Formula; System; Functional; Remark; Result
interstitial H near the interface of HfO2/SiO2 on Si(110); 2.3 Å into the amorphous HfO2 from interface 3, the second interface of SiO2 with HfO2, bonded to 1 O at charge +1, bonded to 3 Hf at charge -1; HSE06; "one site in one model; one charge is only metastable; its depth differs with its charge; this method missed its lab check"; "thermodynamic charge-state transition energy (+1/0) from the top of the silicon valence band 3.05 eV; trap depth below the Si conduction band, +1/0 transition -1.93 eV; (+1/0) charge transition level above the VBM of amorphous HfO2 5.70 eV; E_CBM(a-HfO2) − ε(+1/0) -0.15 eV; (+1/0) charge transition level above the VBM of amorphous SiO2 6.29 eV; E_CBM(a-SiO2) − ε(+1/0) 1.18 eV"
a Si vacancy near the interface of Si4O5N2 on Si(001); 8.9 Å into the Si from interface 2, at a site bonded to 4 Si; HSE06; "one site in one model; one charge is only metastable; a nearby site is lower; a lower state of another sort isn't counted; this method missed its lab check"; "thermodynamic charge-state transition energy (+2/+1) from the top of the silicon valence band -0.06 eV; trap depth below the Si conduction band, +2/+1 transition 1.19 eV; (+2/+1) charge transition level above the VBM of amorphous Si4O5N2 2.12 eV; E_CBM(a-Si4O5N2) − ε(+2/+1) 3.88 eV"
Si monovacancy near the interface between HfO2 and Si(001); 8.5 Å into the silicon beneath its HfO2-covered top (001) surface (interface 1), position bonded to 4 Si; HISS; "one site in one model; the same calculation in HSE06 missed its lab check"; thermodynamic charge-state transition energy (+1/0) from the top of the silicon valence band 0.63 eV
SiO2 on (001) silicon (model 3); Si dangling bond (backed by three Si, a model of the Pb1 centre) near the interface, at a depth of 1.1 Å in the Si from interface 1; r2SCAN; "one site in one model; one charge is only metastable; the same calculation in HSE06 failed its lab check"; "thermodynamic charge-state transition energy (+1/0) from the top of the silicon valence band -0.14 eV; thermodynamic charge-state transition energy (0/-1) from the top of the silicon valence band 0.83 eV"
an N vacancy near the interface of Si3N4 on Si(001); 3.2 Å into the amorphous Si3N4 from interface 1, at a site bonded to 3 Si; HSE06; "one site in one model; a metastable level; this method missed its lab check"; "thermodynamic charge-state transition energy (+1/0) from the top of the silicon valence band 0.68 eV; trap depth below the Si conduction band, +1/0 transition 0.45 eV; (+1/0) charge transition level above the VBM of amorphous Si3N4 2.12 eV; E_CBM(a-Si3N4) − ε(+1/0) 2.33 eV"
Si2=N• dangling bond near the Si2N2O/Si(001) interface; 4.7 Å deep in a-Si2N2O, measured from interface 2; HSE06; "one site in one model; one charge is only metastable; this method missed its lab check"; thermodynamic charge-state transition energy (0/-1) from the top of the silicon valence band -0.33 eV
interstitial H near the interface of Hf0.5Zr0.5O2/SiO2 on Si(001); d = 1.0 Å into Si from interface 1, upper SiO2/Si(001) face, 2-fold Si coordination for q = +1, 1-fold for q = -1; TASK; "one site in one model; a metastable level in HSE06; a lower state of another sort isn't counted; not converged with the cell's size; its depth differs with its charge; the same calculation in HSE06 missed its lab check"; thermodynamic charge-state transition energy (0/-1) from the top of the silicon valence band 0.00 eV
Si dangling bond (backed by two Si and one O) with P in place of the Si near the interface of Al2O3 on Si(001); top interface Al2O3/Si(001), no. 1, 0.6 Å on the Si side; HISS; "one site in one model; one charge is only metastable; the same calculation in HSE06 missed its lab check"; thermodynamic charge-state transition energy (+1/0) from the top of the silicon valence band -0.11 eV